[BEEF-vdW] Au16PtPd3U4 [P-43m]: theoretical VBM–CBM gap = 0.00 eV
[r²SCAN+D3(BJ)] ScSCl [Pmmn], tin-on-scandium substitution (Sn_{Sc}), 1 out of 8: total spin moment ms of the cell = 0.997 μ_B, maximum spin magnetic moment on a single atom = 0.260 μ_B
[HSE06] PtCoSe4 [P1] (remark: doubtful: it includes the strain energy of another functional's geometry): ΔHf = -0.38 eV/atom
[LDA] Sc2ZrGa2 [P4/mbm], Zn substituting for Ga, 1 in 12: DOS near EF (about ±0.4 eV) = 1.145 states/eV per atom
[LDA] G-phase Al16Ni7Ti6, neutral nickel-on-aluminum antisite defect (Ni_{Al}) (12-fold site), 29-atom supercell, elemental reference states (remark: doubtful: it includes the strain energy of another functional's geometry): E_f = 0.45 eV
[PBEsol] Pb3S2I2, (110) film, about 12 Å thick (on the ordered crystal's own axes), with Sn for the outermost Pb: ionisation energy = 5.59 eV
[r²SCAN+D3(BJ)-ATM] ordered RbMg0.5Cd0.5F3 [Fm-3m], (1 1 0) face, 11.9 Å slab: surface energy γ = 1.03 J/m2
[PBEsol+DMFT] Ti2TaMoPt4Al8 [Fmm2]: largest paramagnetic-state d-shell local moment at long times = 0.359 μ_B, maximum short-time (τ = 0) d-shell moment = 1.798 μ_B, quasiparticle mass enhancement = 1.113
[EAM (force field)] AlMoWTi [F-43m], (1 1 0) face, 8.8 Å slab: surface energy γ = 1.61 J/m2
[MS-B86bl] Co2Nb [Fd-3m], indium-on-niobium substitution (In_{Nb}), 1 out of 8: DOS near EF (about ±0.4 eV) = 1.077 states/eV per atom, spin polarization near EF = 0.57 %, total spin moment ms of the cell = 20.56 μ_B, maximum spin magnetic moment on a single atom = 1.236 μ_B
[PBEsol] Ni2YbB2C [I4/mmm], germanium-on-carbon substitution (Ge_{C}), 1 out of 5: DOS near EF (about ±0.4 eV) = 1.552 states/eV per atom
[PBEsol] WZn2MgN4 [I-42m], (1 0 0) face, 4.7 Å slab: ionisation energy = 5.43 eV